DFT results

compound; symmetry; system; method; remark; result
ordered BePbP0.5As1.5; C2; -; GGA-PBEsol; -; calculated Eg 0.00 eV
Cu3Mg2P; P63/mmc; (10-10) surface plane, film 12.9 angstroms in thickness; HSE; -; DOS within ~0.2 eV of EF 0.156 states/eV per atom
CrCu2Na2Te4; C2/m; (010) surface plane, film 7.9 angstroms in thickness; r²SCAN; -; "DOS within ~0.2 eV of EF 0.204 states/eV per atom; spin polarisation of the electronic states near the Fermi level 92.62 %; highest spin moment of any atom 3.600 μ_B"
Sc5As4Se; I4/m; (110) surface plane, film 12.1 angstroms in thickness; r2SCAN+D3(BJ)-ATM; -; electron work function 3.79 eV
Sr2GaTe4; P21/m; -; GGA-PBEsol; -; formation energy -1.04 eV per atom
Pb5HfO8; Cccm; short dopant–dopant distance; r2SCAN+rVV10+SOC; doubtful: it includes the strain energy of another functional's geometry; pair interaction energy (negative = attractive) -0.426 eV
TaMo3CN; Imm2; (100) surface, 8.5 Å film; MS-PBEl; -; electron work function 3.89 eV
Nb4AlSiC2; P-6m2; (11-20) surface, 7.8 Å film; GGA-PBEsol; -; electron work function 3.84 eV